Computed values

HSE06 predicts that trigonal V3TiC2P2 in P3m1, trigonal has a formation energy of -0.94 eV per atom. r2SCAN gives rhombohedral ordered Cd0.5Zn0.5S in R3m, rhombohedral a volume of 22.4 Å³ per atom. MACE-MPA-0 (machine-learned potential) gives tetragonal AgLiPdY3 in I4/mmm, tetragonal a bulk modulus of 54 GPa. r²SCAN+rVV10 predicts that tetragonal Pd5YGe in P4/mmm, tetragonal has a density of states within about 0.2 eV of the Fermi level of 0.146 states/eV per atom.